DFT results

Within r2SCAN on HSE06 geometries, a complex of silicon replacing aluminum and germanium replacing aluminum in 2H-AlN (charge -1, spin 1/2, about Cs symmetry, nucleus: N with 4 Al at 1.87 to 1.91 Å, 3.39 Å from the atom with the most spin, mean of 2 alike) (remark: this charge is never the stable one; in a test radical the isotropic part was over 25% off the all-electron value) is found to have a ¹⁴N isotropic hyperfine coupling constant of 11.2 MHz and a ¹⁴N anisotropic hyperfine constant b (A∥ = a + 2b) of 1.16 MHz.